We ran GGA-PBEsol on wurtzite GeC [P63mc, no. 186] (-1.5% (0001) biaxial strain) and found that its volume is 11.6 Å³ per atom.
When Co2AgSb4 [R-3m] is calculated with HSE, the volume is 19.9 Å³ per atom.
We ran DFT-LDA on Au5CoCu4Bi2 [Cm, no. 8] (at the lattice parameters of Ni5CoCu4Bi2) and found that its magnetic moment is 0.06 μB per atom.
We ran SCAN on SnGeSe2 [C2] (remark: doubtful: it includes the strain energy of another functional's geometry) and found that its energy relative to the C2/m order is -6.618 meV/atom.
We ran r²SCAN on LuMnRuGe2 [I-4m2, no. 119] and found that its formation energy is -0.62 eV per atom.
We ran r²SCAN on Nb5Cr2 [R-3m, no. 166] and found that its density of states within about 0.2 eV of the Fermi level is 1.024 states/eV per atom.
We ran HSE on CoPtRh3Al3 [P4mm, no. 99] (remark: doubtful) and found that its density of states within about 0.2 eV of the Fermi level is 0.370 states/eV per atom.
We ran HSE on CaLa3Pd2Si2 [P1, no. 1] and found that its computed band gap is 0.00 eV.